First-principles data

crystal  system  theory  remark  infrared band strength per cell for out-of-plane polarisation [km/mol]
α-cristobalite SiO₂(101) with a single-silanol density of 4.9 nm⁻²  band of the C-C stretch of CH3 bonded to C (mixed with the torsion of OH bonded to Si; the lower in wavenumber of 2 such; one mode per cell) at the reacting site after the step O-HfCl3* + tBuOH → O-HfCl2(OtBu)* + HCl (earlier: HfCl4 binds at O-H and loses Cl as HCl), cell area 1.6 nm²  r2SCAN+rVV10  not checked against measurements; the product may have lower forms  0.3